Calculated properties

| Crystal | Case | Theory | Remark | Result |
|---|---|---|---|---|
| N_O in amorphous In-Ga-Zn-O (In:Ga:Zn = 3:1:2) | originally fourfold-coordinated O site, 1.93 Å to Zn, 2.17 Å to In, 2.22 Å to Zn, 2.26 Å to In | HSE06 hybrid DFT | a learned potential made the glass; not checked against measurements, and a related check on crystals missed; a single hole may be bound too weakly; one site in one model | correlation energy U 0.10 eV |
| adsorbed Si₂H₆ on the Si-terminated (011) surface of MnP-type RhSi (axis convention b < a < c) | - | detailed balance with unit sticking on r2SCAN+rVV10//rev-vdW-DF2 | the same calculation in rev-vdW-DF2 missed its lab check on binding energies; some starts fell apart, so it may be short-lived | base-10 logarithm of the desorption rate constant in s⁻¹ at 200 °C 6.1; base-10 logarithm of the desorption rate constant in s⁻¹ at 300 °C 8.1; base-10 logarithm of the desorption rate constant in s⁻¹ at 400 °C 9.4 |
| amorphous InGaZnO4 (cooled at 270 K/ps) | In atom (bonded to 5 O; 3.69 Å from the defect) at interstitial H (charge +1; as a hydroxyl; nearest metals Zn at 2.3 Å, In at 2.5 Å, Zn at 2.8 Å, In at 2.9 Å and Zn at 3.1 Å) | HSE06 on r2SCAN geometries | such values missed their lab check, which had only other elements; a learned potential made the glass | C_Q(¹¹⁵In) 200 MHz |
| gas-phase dissociative ionization e⁻ + Se(OH)(OMe) → Se(OMe) + OH⁺ + 2 e⁻ | - | ωB97M-V//ωB97X-D3(BJ) | not checked against measurements | thermochemical reaction threshold ΔE(0 K) 15.82 eV |
| aqueous conversion of [HfCl2(H2O)5]²⁺ (distorted pentagonal bipyramidal, singlet) to [HfCl2(H2O)6]²⁺ (dodecahedral, singlet) | reaction balanced with liquid water | r2SCAN-D4/SMD//B3LYP-D4 with no outer waters | not checked against measurements | ΔG°(25 °C) -1.4 kJ/mol |
| gas-phase dissociative electron attachment e⁻ + RhMe(CO)3 → Rh(CO)3 + CH3⁻ | - | r2SCAN-D4//ωB97X-D3(BJ) | not checked against measurements | thermochemical reaction threshold ΔE(0 K) 2.34 eV |
| reaction Mo(N(CH3)2)(NH2)* → Mo(HN(CH3)2)(NH)* on Mo/N-terminated β-Mo2N(001) | - | optB88-vdW//rev-vdW-DF2 | this method puts whole depositions too far uphill | reaction energy for separately adsorbed reactants and products 0.94 eV |
| Ti on In's site near the interface of amorphous Al2O3 on bixbyite In2O3(001) | 3.7 Å into the bixbyite In2O3 from interface 1 | r2SCAN meta-GGA | one site in one model; shallow levels aren't counted | most stable charge state from the valence-band maximum to the conduction-band minimum of bixbyite In₂O₃ 1 e |
| aqueous [CuO(H2O)4]⁺ | square pyramidal, triplet | B3LYP-D4/C-PCM with no outer waters | - | highest ν_harm 3837 cm-1 |
| electron-attachment-induced cleavage of vapor-phase RuOCl₂ into neutral RuOCl and the atomic chlorine anion | - | r2SCAN-D4//ωB97X-D3(BJ) | not checked against measurements; a ground state's spin is unsure | thermochemical reaction threshold ΔE(0 K) 0.06 eV |
| model SiOCH: methylated a-SiO₂, 2.8 Si-CH₃ nm⁻², 1.4 OH nm⁻² | reaction O-H* + Ru(EtCp)(dmpd) → O-Ru(EtCp)* + Hdmpd (Ru(EtCp)(dmpd) = (2,4-dimethylpentadienyl)(ethylcyclopentadienyl)ruthenium) at a full inhibitor layer of (dimethylamino)trimethylsilane (bound by SiMe3(NMe2) + H* → SiC3H9* + C2H7N; 0.7 per nm²), 10 Pa gas pressure, 1.45 nm² cell | transition-state theory on rev-vdW-DF2//r2SCAN+rVV10 | not checked against measurements; from a constrained structure, not a true saddle; one patch of a glass that a learned potential made; the slab may have a lower form; the top may be a constrained point on the way into the layer; with estimated vibrations | lg(r_net / s⁻¹) per site, competing pathways excluded, T = 150 °C -16.9; lg(r_net / s⁻¹) per site, competing pathways excluded, T = 250 °C -13.2; lg(r_net / s⁻¹) per site, competing pathways excluded, T = 350 °C -11.1 |
| an NbOI2-type monolayer of NbOI2 | at -4% biaxial strain, relaxed from a polar start | HSE06 on r2SCAN+rVV10 geometries | not checked against measurements; it has no polar well | vacuum-aligned VBM at Γ (upper-side vacuum) -5.485 eV; vacuum-aligned CBM at the Gamma point (top-side vacuum reference) -4.173 eV |
| MoHCp adsorbed on Si-terminated Mo3Si(110) | - | optB88-vdW//rev-vdW-DF2 | the same calculation in rev-vdW-DF2 missed its lab check | formation energy, ΔE_form, using solid Mo, CH₄ gas and H₂ gas as references 4.05 eV |
| β-Ga2O3 (C2/m) with Zr on 4.17% of the Ga sites (1.6×10²¹ cm⁻³) | periodic array of neutral dopants, site beside 6 O, at the undoped r2SCAN lattice, site symmetry m, no spin-orbit coupling | HSE06 on r2SCAN geometries | not checked against measurements | mean E − E_VBM of the Zr d level in the CB 6.50 eV; bottom of the Zr d level in the conduction band, measured from the valence band maximum 6.15 eV; energy above the valence band edge of the top of the Zr d level in the conduction band 6.81 eV; Zr d-level filling in the conduction band 0.0 %; Zr-projected weight of the Zr d resonance in the conduction band 61 % |
| the reaction CH3NC* + O* → CH2NC* + OH* on Mo(110) | - | RPBE//rev-vdW-DF2 | not checked against measurements | reaction energy for separately adsorbed reactants and products 1.29 eV |
| clean Si(001)-2×1 with rebonded SB steps | reaction SiH3Cl(g) → SiH2Cl* + H* (dissociative adsorption) at two neighbouring rebonded atoms at a step's foot (bare Si and bare Si), 4.73 nm² cell | rev-vdW-DF2//r2SCAN+rVV10 | r2SCAN+rVV10 missed its lab check on barriers; the steps were kept buckled, though a level form with spins is lower in some methods | barrier height referenced to the adsorbed state 0.15 eV; apparent activation energy (TS relative to the separated reactants) -0.31 eV; maximum uphill energy along the reaction pathway, from any state to any later one 0.15 eV |
| electron-induced dipolar dissociation of gaseous TaOCl into Cl⁻ and TaO⁺ | - | PBE0-D3(BJ)//ωB97X-D3(BJ) | not checked against measurements; a ground state's spin is unsure; lacks the spin-orbit correction | thermochemical reaction threshold ΔE(0 K) 8.85 eV |
| MoO₂Br₂ adsorbed on the Si-terminated (101̄1) surface of hexagonal MoSi₂ | - | rev-vdW-DF2 | this method missed its lab check | energy of adsorption (negative = exothermic) -3.40 eV; E_f (vs. Mo(s), HBr(g), H₂O(g), H₂(g)) -4.04 eV |
| monoclinic HfO₂ | point defect Feᵢ, charge +2, spin 2, about Ci symmetry, nucleus: O with 1 Fe at 1.98 Å and 3 Hf at 2.11 to 2.21 Å, 1.98 Å from the atom with the most spin, mean of 2 alike | r2SCAN on HSE06 geometries | in a test radical the isotropic part was over 25% off the all-electron value | ¹⁷O hyperfine coupling (A_xx + A_yy + A_zz)/3 -11.3 MHz; ¹⁷O dipolar hyperfine coupling T (A∥ = a_iso + 2T) -2.42 MHz |
| gas-phase dissociative electron attachment e⁻ + Te(SiMe3)Cl → Te(SiMe3) + Cl⁻ | - | PBE0-D3(BJ)//ωB97X-D3(BJ) | not checked against measurements | thermochemical reaction threshold ΔE(0 K) -0.89 eV |
| P substituting for Al at the coincidence interface of Al3Sc(111) with Ru(0001) | substituting for Al 1.0 Å from the interface plane, one solute atom per 0.87 nm², matched at 3:13 surface cells, rotated by 16.1°, Ru strained by 2.7% and 2.7% | r2SCAN meta-GGA | not checked against measurements; an idealized interface, with no sites tried inside the Ru | segregation energy relative to a substitutional site in bulk Al₃Sc (negative = favorable segregation) -0.88 eV |
| bare Cu(111) | reaction HfCp(NMe2)3 → C11H22HfN3* + H* (by C-H scission; HfCp(NMe2)3 = (cyclopentadienyl)tris(dimethylamido)hafnium), 0.88 nm² cell, gas at 10 Pa | transition-state theory on r2SCAN+rVV10 | this method missed its lab check on sticking probabilities; assumes that the H is carried off; crowded by its periodic images | lg(r_net / s⁻¹) per site, competing pathways excluded, T = 150 °C 4.1; lg(r_net / s⁻¹) per site, competing pathways excluded, T = 250 °C 3.9; lg(r_net / s⁻¹) per site, competing pathways excluded, T = 350 °C 3.3; lg(r_net / s⁻¹) per site, competing pathways excluded, T = 450 °C 2.6 |
| gas-phase dissociative electron attachment e⁻ + HMe-amd → CH3NCCH3⁻ + NHMe | parent molecule: N,N'-dimethylacetamidine | B2GP-PLYP-D3(BJ)//ωB97X-D3(BJ) | not checked against measurements | thermochemical reaction threshold ΔE(0 K) 3.31 eV |
| a free-standing (111) film of 5 cation layers cut from polar orthorhombic (Pca21) ZrO2 | polar axis c, with 4 × (O added as a peroxide) on each face per 46 Å² cell | r2SCAN+rVV10 | not checked against measurements | d_1,2 (cation layers numbered from the P+ surface) 3.041 angstrom; d_2,3 (cation layers numbered from the P+ surface) 2.981 angstrom; d_3,4 (cation layers numbered from the P+ surface) 3.004 angstrom; d_4,5 (cation layers numbered from the P+ surface) 3.115 angstrom |